Calculated properties

1. AcTlSe<sub>2</sub> (R-3m, No. 166): HSE06 hybrid DFT E<sub>form</sub> -1.61 eV atom⁻¹
2. Al₃GaInP₅ (Cm), neutral H interstitial defect, cell size N_atoms = 30: r²SCAN+D4 calculated widest gap in the density of states around E<sub>F</sub> 0.968 eV, calculated E<sub>gap</sub> (HOMO-LUMO) 0.000 eV
3. Ba<sub>2</sub>Zn<sub>4</sub>Si<sub>3</sub>GeO<sub>14</sub> (Pm, No. 6): r2SCAN meta-GGA average volume per atom 14.3 Å³/atom
4. VMo<sub>5</sub>Ge<sub>2</sub> (P-4m2, No. 115), neutral vacant vanadium site, 32-atom cell, from the pure elements: DFT-LDA (remark: doubtful: it includes the strain energy of another functional's geometry) energy of formation 2.99 eV
5. Nb<sub>4</sub>CrFeB<sub>4</sub> (P4/m, No. 83): OFR2 N(E) within ~0.4 eV of E<sub>F</sub> 0.386 states/eV per atom, spin polarisation of the electronic states near the Fermi level 16.69 %, largest atomic spin magnetic moment 1.865 μB, alloy formation enthalpy from the P4/mbm parent compounds Nb<sub>2</sub>FeB<sub>2</sub> and Nb<sub>2</sub>CrB<sub>2</sub> -4.754 meV per atom
6. KNaHg<sub>2</sub>Br<sub>6</sub> (R-3, No. 148), (11-20) surface plane, 7.1 Å film: EV93 VBM depth below vacuum 6.43 eV
7. scandium niobate (ScNbO<sub>4</sub>) (Cmcm, No. 63): HSE06 hybrid DFT threshold energy for strong absorption (10 per micrometer) 6.191 eV, reflectivity at 589 nm 9.998 %, n(589 nm) 1.925, 589 nm extinction coefficient 0.000, n(193 nm) 2.765, 193 nm extinction coefficient 0.312
8. AuCu<sub>5</sub>Sn<sub>3</sub>Bi<sub>3</sub> (P3m1, No. 156), neutral antisite Au on the Sn sublattice (site 2 of 3), 36-atom cell, from the pure elements: r²SCAN+SOC (remark: doubtful: it includes the strain energy of another functional's geometry) energy of formation 0.36 eV